crystal  space group  case  functional  defect formation energy [eV]
PdTaNbS6  Cm  neutral niobium self-interstitial (Nb_i), relative to the pure elements, supercell of 27 atoms  PBE+D3(BJ)  -0.86